* monoclinic BiIn$_{2}$Ca$_{8}$ in C2/m, no. 12: DFT-r2SCAN elastic constant (C44) 25.8 GPa, elastic constant (C55) 6.5 GPa, elastic constant (C66) 23.3 GPa, elastic constant (C15) -7.2 GPa, elastic constant (C25) 0.2 GPa, elastic constant (C35) -1.6 GPa
* triclinic C$_{23}$H$_{40}$N$_{2}$O$_{5}$ in P1, no. 1: r2SCAN+rVV10 electron density of states mass 9.4 m_e, effective density of conduction states at 300 K 7.2e+20 per cm³, distance to the next conduction band 0.15 eV, hole mass 26 m_e, hole density of states mass 11 m_e, effective density of valence states at 300 K 8.8e+20 per cm³
* DyCo2B2 in I4/mmm: DFT-r2SCAN quadrupole coupling size (B) 0.970 MHz, highest NQR line (B) 0.485 MHz
* monoclinic GaIn$_{2}$ in C2/m, no. 12: DFT-r2SCAN energy of formation 0.07 eV per atom
* monoclinic Ba$_{4}$AsS$_{2}$Br in P2/m, no. 10: r2SCAN+rVV10 nearest neighbours (Ba–S) 3.16 Å, nearest neighbours (Ba–As) 3.24 Å, nearest neighbours (Ba–Br) 3.34 Å
* orthorhombic perovskite OsSrO$_{3}$: DFT-r2SCAN mean Bader basin volume (Sr) 15.2 Å³, mean Bader basin volume (Os) 11.6 Å³, mean Bader basin volume (O) 11.6 Å³
* NdCuIn in P-62m: DFT-r2SCAN colour CIELAB (L*) 78, colour CIELAB (a*) -4, colour CIELAB (b*) 6, colour CIELAB (C*) 7
* orthorhombic Al$_{7}$Cu$_{5}$Mg in Imm2, no. 44: DFT-r2SCAN bulk modulus 113 GPa
* trigonal Fe$_{4}$NbTi in P$\bar{3}$m1, no. 164: DFT-r2SCAN (remark: metallic, and in good metals electrons carry most of the heat) bulk over shear modulus 1.70, longitudinal sound speed 6.08 km/s, transverse sound speed 3.49 km/s, mean sound speed 3.88 km/s, Debye temperature 485 K, minimum lattice thermal conductivity 1.3 W/(m K)
* Y2Sc3Sb2 in C2/m: r2SCAN+rVV10 electrons per atom (filled shells, Y 4d) 2.2, band centre from the Fermi level (filled shells, Y 4d) -1.48 eV, electrons per atom (filled shells, Sc 3d) 1.8, band centre from the Fermi level (filled shells, Sc 3d) -1.38 eV, electrons per atom (filled shells, Sb 5s) 1.5, band centre from the Fermi level (filled shells, Sb 5s) -10.10 eV
* orthorhombic VTe$_{3}$ in Cmcm, no. 63: r2SCAN+rVV10 elastic constant (C11) 131 GPa, elastic constant (C12) 10.6 GPa, elastic constant (C13) 26.5 GPa, elastic constant (C22) 35.9 GPa, elastic constant (C23) 25.4 GPa, elastic constant (C33) 148 GPa
* KCo2Se2 in I4/mmm: DFT-r2SCAN bulk modulus 42 GPa